First-principles data

Within r2SCAN + transition-state theory with r2SCAN vibrations, Rh2Si (Pnma) (0.2 at.% excess Rh) (remark: this method missed its lab check on diffusion in compounds; a lower path may exist) is found to have an Ea(Si, ∥ c, 300 °C) for net transport, non-tracer of 3.29 eV, a log₁₀(Dc / cm² s⁻¹) for net Si transport at 100 °C (non-tracer) of -47.1, a log₁₀(Dc / cm² s⁻¹) for net Si transport at 300 °C (non-tracer) of -31.7, a log₁₀(Dc / cm² s⁻¹) for net Si transport at 400 °C (non-tracer) of -27.4, a pre-exponential factor of the net-transport (non-tracer) diffusion coefficient of Si along the c axis of 0.001 cm²/s and an activation volume for net-transport (non-tracer) diffusion of Si along the c axis of 0.96 atomic volumes.